Computed values

Calculations on the gas-phase reaction ZrCl3(OtBu) → ZrCl3(OH) + Me2C=CH2 with transition-state theory on ωB97M(2)//PBE0-D3(BJ) (remark: not checked against measurements) yield a log10 of the first-order rate coefficient at the high-pressure limit, in s⁻¹, at 400 °C of -1.0.
Calculations on the gas-phase reaction ZrCl3(OiPr) → ZrHCl3 + Me2CO with transition-state theory on ωB97M-V//PBE0-D3(BJ) (remark: not checked against measurements; the saddle lies below the separated products; a structure keeps a stray imaginary mode) yield a log10 of the first-order rate coefficient at the high-pressure limit, in s⁻¹, at 400 °C of -1.1.